DFT results

compound & space group & method & result \\
\hline
Ti4MoNi3 & Pmmm & r2SCAN & mean Bader charge (Ti) 1.25 e; mean Bader charge (Mo) -1.14 e; mean Bader charge (Ni) -1.29 e \\
RbMnSn2Cl8 & P-1 & HSE06 & sizes of the largest moments within atomic spheres (Mn) 3.74 μB \\
SrAu2In & R-3m & r2SCAN & reflectance (450 nm) 33 %; reflectance (550 nm) 64 %; reflectance (633 nm) 69 %; reflectance (650 nm) 70 % \\
Ba2BN2F & Pnma & r2SCAN & elastic constant (C11) 86.2 GPa; elastic constant (C12) 49.1 GPa; elastic constant (C13) 58.1 GPa; elastic constant (C22) 95.7 GPa; elastic constant (C23) 35.4 GPa; elastic constant (C33) 88.8 GPa \\
Ti2CoAl & I4/mmm & r2SCAN & electrons per atom (filled shells, Ti 3d) 2.9; band centre from the Fermi level (filled shells, Ti 3d) -1.52 eV; electrons per atom (filled shells, Co 3d) 7.9; band centre from the Fermi level (filled shells, Co 3d) -2.32 eV; electrons per atom (filled shells, Al 3p) 2.7; band centre from the Fermi level (filled shells, Al 3p) -2.92 eV \\
ScMgZr2 & Pmm2 & r2SCAN & volume 23.4 Å³/atom \\
Ba4AsSe3 & I4/mmm & r²SCAN+rVV10 & mean Bader charge (Ba) 1.41 e; mean Bader charge (As) -1.33 e; mean Bader charge (Se) -1.43 e \\
Ac4RhPtBr2 & P2/m & r²SCAN+rVV10 & mean Bader charge (Ac) 1.56 e; mean Bader charge (Rh) -2.17 e; mean Bader charge (Pt) -2.29 e; mean Bader charge (Br) -0.89 e \\